Computed values

Within r²SCAN+rVV10 and r²SCAN, HgCd4Se5 (R3m) is found to have an elastic constant C11 of 77.9 GPa, an elastic constant C12 of 44.7 GPa, an elastic constant C13 of 40.0 GPa, an elastic constant C33 of 81.8 GPa, an elastic constant C44 of 12.0 GPa and an elastic constant C14 of -6.4 GPa.